Calculated properties

When a free-standing (101) film of 8 cation layers cut from monoclinic (P21/c) HfO2 (with 3 H2O taken up on each face per 41 Å² cell) is calculated with r²SCAN+rVV10 (remark: not checked against measurements; sensitive to the arrangement of H; the k-mesh can miss a band edge), the average ionization potential of the two surfaces is 6.11 eV, the electron affinity χ (two-surface average) is 1.24 eV and the computed band-gap energy (counting any surface states) is 4.87 eV.